DFT results

[LDA] Mo2GaC MAX phase (P63/mmc), +1% uniaxial strain along [1-100]: electronic DOS in a window of about ±0.2 eV centered on the Fermi energy = 0.582 states/eV per atom